Calculated properties

Formula, Symmetry, Theory, Lowest optical phonon at the zone centre (negative if imaginary) [cm⁻¹]
TiNi4, I4/m, HSE06, 155.7